Ga5Al3Sb4As4 [Amm2] / LDA (remark: doubtful: it includes the strain energy of another functional's geometry) / enthalpy of mixing ΔH_mix from the Amm2 end members Ga₅Al₃Sb₈ and Ga₅Al₃As₈: 29.84 meV atom⁻¹